Calculated properties

formula, case, method, remark, Bader atomic charge of In [e], total ligand charge by Bader partitioning [e], outward shift of the In atom [angstrom], shortest indium–surface bond length [angstrom], number of bonds still linking the In atom to the surface
bare bixbyite In2O3(111), "top In atom (originally bonded to 5 O) carrying 1 OiPr (the surface has 1 H on its O atoms), 1.78 nm² cell", r2SCAN+rVV10, a state may be metastable, 1.95, -0.67, 0.15, 2.13, 5